We ran PBEsol + Landauer transport on Mn at the Σ3 (112)[1-10] symmetric tilt grain boundary in fcc Cu (substituting for Cu, 3.19 solute atoms per nm²) (remark: the same calculation in r2SCAN missed its lab check on pure metals' clean boundaries; what a magnetic solute adds depends strongly on the functional; may not be converged) and found that its RA_↑ is 0.229 fΩ m² and its specific resistance, ↓ spin channel only is 0.686 fΩ m².